ωB97M-V/SMD//B3LYP-D4 with no outer waters predicts that the uncharged aqueous species [Mg(C2H6O7P2)(H2O)4] (octahedral, singlet, ligand bound by 2 phosphoryl O, protonated at alcohol O and phosphoryl O ×2; ligand, in any protonation state: 1-hydroxyethane-1,1-diphosphonate) has an intrinsic atomic orbital (IAO) charge of the Mg atom of 1.65 e, an intrinsic atomic orbital charge on the 1-hydroxyethane-1,1-diphosphonate ligand of -1.79 e, a mean q_IAO per H₂O ligand of 0.03 e and a charge of the most positive hydrogen atom in the intrinsic atomic orbital basis of 0.432 e.
ωB97M-V/SMD//B3LYP-D4 with no outer waters predicts that the uncharged aqueous species [Mg(SO4)(H2O)5] (octahedral, singlet, ligand bound by 1 sulfuryl O; ligand, in any protonation state: sulfate) has an intrinsic atomic orbital (IAO) charge of the Mg atom of 1.65 e, a q_IAO(SO4 ligand) of -1.75 e, a mean q_IAO per H₂O ligand of 0.02 e and a charge of the most positive hydrogen atom in the intrinsic atomic orbital basis of 0.434 e.